otherwise H-covered Si(001)-2×1, with one Ge atom in the nearest like top site that isn't bonded to the site, reaction Si2H6(g) → SiH3* + SiH3* (dissociative adsorption) at the two atoms of one dimer (bare Si and bare Si), 2.36 nm² cell / transition-state theory on rev-vdW-DF2//r2SCAN+rVV10 (remark: r2SCAN+rVV10 missed its lab check on barriers) / common logarithm of the rate constant in s⁻¹ for the adsorbed reactant to cross the barrier at 800 °C 10.0 / common logarithm of the rate constant in s⁻¹ for the adsorbed reactant to cross the barrier at 1000 °C 10.3
α-cristobalite SiO2(101) with 4.9 single Si-OH groups per nm², reaction O-AlMe2* + N2O → O-AlMe(OMe)* + N2 (oxidant's insertion; following O-H* + AlMe3 → O-AlMe2* + CH4; the grafted Al is bonded to one O and one OH of the surface), 1.63 nm² cell / transition-state theory on rev-vdW-DF2//r2SCAN+rVV10 (remark: not checked against measurements) / common logarithm of the rate constant in s⁻¹ for the adsorbed reactant to cross the barrier at 300 °C 0.0 / common logarithm of the rate constant in s⁻¹ for the adsorbed reactant to cross the barrier at 400 °C 2.0
clean Si(001)-2x1, rebonded SB-stepped, reaction Si2H6(g) → Si2H5* + H* (dissociative adsorption) at two neighbouring rebonded atoms at a step's foot (bare Si and bare Si), 4.73 nm² cell / transition-state theory on HSE06-D3(BJ)//r2SCAN+rVV10 (remark: r2SCAN+rVV10 missed its lab check on barriers; other bonds change too; the steps were kept buckled, though a level form with spins is lower in some methods) / common logarithm of the rate constant in s⁻¹ for the adsorbed reactant to cross the barrier at 400 °C 10.6 / common logarithm of the rate constant in s⁻¹ for the adsorbed reactant to cross the barrier at 600 °C 11.0 / common logarithm of the rate constant in s⁻¹ for the adsorbed reactant to cross the barrier at 800 °C 11.2 / common logarithm of the rate constant in s⁻¹ for the adsorbed reactant to cross the barrier at 1000 °C 11.3